Calculated properties

Q: What does r²SCAN give for CaAu6Al4 (space group P-6m2, no. 187)?
A: The L* is 86, the color coordinate a* is 0.00, the b* is 6 and the chroma C* is 6.

Task: estimate the r²SCAN result for TiTa2Nb2B6 (space group Cmmm).
Answer: plasma energy 4.27 eV, square root of the mean-square Fermi velocity 6.07 ×10⁵ m/s, ρ·λ 17.3 ×10⁻¹⁶ Ω m², minimum plasma frequency 4.07 eV, maximum Drude plasma frequency 4.63 eV and electrical resistivity times electron mean free path (ρ·λ) for transport along the best axis 14.7 ×10⁻¹⁶ Ω m²